Simulation summary

## Sc₄AsSbPBi (No. 10)
r2SCAN+rVV10 results
remark: doubtful: it includes the strain energy of another functional's geometry
energy of mixing from Sc4AsSb2Bi and Sc4AsP2Bi in the P2/m structure: 76.56 meV/atom